DFT results

When a sheet of HfTaS2Se2 is calculated with HISS, the calculated largest energy gap near the Fermi level is 0.446 eV.